Simulation summary

crystal  case  theory  remark  solute binding energy relative to a substitutional site in bulk Mo, negative if bound [eV]
Re at the Σ9 (114)[1-10] symmetric tilt grain boundary in bcc Mo  substituting on the most open Mo site, one solute atom per 0.84 nm²  DFT (r2SCAN)  this method missed its lab check  0.28